Relaxed structures from a DFT study of the aqueous cleavage of the Si-O bond of SiH3-OH by F⁻; 3 further explicit waters

They can include metastable forms and fragments. Learned potentials proposed many of the starting structures.

The reactants' complex (1 F, 10 H, 4 O and 1 Si atoms, charge -1, singlet), relaxed in B3LYP-D4 in a continuum of water:
16
pbc="F F F"
Si -0.685 0.53 2.002
O 0.894 0.928 1.768
F 1.858 0.322 -0.486
O -0.016 1.431 -1.917
O -1.415 -1.017 -1.77
O 0.913 -2.104 -0.6
H -1.579 1.213 1.029
H -0.911 -0.936 1.882
H -1.043 0.963 3.374
H 1.311 0.696 0.875
H 0.731 1.054 -1.373
H -0.417 2.109 -1.353
H -0.676 -1.507 -1.347
H -1.044 -0.112 -1.867
H 0.757 -2.375 0.317
H 1.322 -1.196 -0.534

The products' complex (1 F, 10 H, 4 O and 1 Si atoms, charge -1, singlet), relaxed in B3LYP-D4 in a continuum of water:
16
pbc="F F F"
Si -1.497 -0.768 1.65
O -0.45 -1.499 -1.585
F -2.149 0.307 0.603
O 2.829 0.109 0.786
O -0.391 2.341 -0.744
O 1.295 0.419 -1.299
H -1.993 -0.385 2.989
H -1.974 -2.109 1.262
H -0.03 -0.643 1.565
H -1.296 -1.053 -1.731
H 0.229 -0.746 -1.496
H 2.233 -0.244 1.462
H 0.279 1.615 -0.984
H -1.119 1.858 -0.325
H 1.793 0.57 -2.116
H 2.241 0.227 -0.038

An intermediate (1 F, 10 H, 4 O and 1 Si atoms, charge -1, singlet), relaxed in B3LYP-D4 in a continuum of water:
16
pbc="F F F"
Si 1.201 -0.903 -1.385
O -0.445 -0.196 -0.919
F 2.816 -1.559 -1.744
O -1.426 -1.2 1.372
O -0.33 2.302 0.063
O -0.883 1.263 2.625
H 1.672 -0.505 -0.029
H 0.603 -2.249 -1.625
H 1.324 0.031 -2.542
H -0.358 1.393 -0.351
H -1.071 -0.874 0.498
H -0.842 -1.931 1.623
H 0.581 2.606 -0.063
H -1.106 -0.264 -1.625
H -1.081 0.353 2.311
H -0.652 1.732 1.793
